DFT results

With r2SCAN+rVV10, we obtain for monoclinic (P21/c) Hf0.5Zr0.5O2 with Al on 6.25% and Si on 3.12% of cation sites and compensating vacancies on 1.56% of O sites (σ = 0, single SQS configuration, Zr15Hf14Al2SiO63) an average Born effective charge of Al of 3.39 e, an average Born effective charge of Hf of 5.10 e, an average Born effective charge of Zr of 5.19 e, an average Born effective charge of Si of 3.72 e and an average Born effective charge of O of -2.54 e.
Calculations on wurtzite AlN with substitutional Si (2.08% of cations) and substitutional C (2.08% of anions) (σ = 0, single SQS configuration, Al47SiCN47) with r2SCAN+rVV10 yield a mean Z* of Al normal to the c axis of 2.53 e, an average Born effective charge of Al along the c axis of 2.69 e, a mean Z* of Si normal to the c axis of 2.96 e, an average Born effective charge of Si along the c axis of 2.91 e, a mean Z* of N normal to the c axis of -2.54 e and an average Born effective charge of N along the c axis of -2.70 e.
Calculations on wurtzite AlN with B on 6.25% of the cation sites (stress-free, one quasi-random Al45B3N48 cell) with r2SCAN+rVV10 yield a mean Z* of Al normal to the c axis of 2.53 e, an average Born effective charge of Al along the c axis of 2.69 e, a mean Z* of B normal to the c axis of 2.38 e, an average Born effective charge of B along the c axis of 2.35 e, a mean Z* of N normal to the c axis of -2.52 e and an average Born effective charge of N along the c axis of -2.67 e.
With r2SCAN+rVV10, we obtain for wurtzite AlN with Zr on 6.25% of the cation sites and compensating vacancies on 2.08% of the cation sites ((0001) film at -2% biaxial strain, one quasi-random Al44Zr3N48 cell) a mean Z* of Al normal to the c axis of 2.56 e, an average Born effective charge of Al along the c axis of 2.71 e, a mean Z* of Zr normal to the c axis of 3.75 e, an average Born effective charge of Zr along the c axis of 4.18 e, a mean Z* of N normal to the c axis of -2.58 e and an average Born effective charge of N along the c axis of -2.74 e.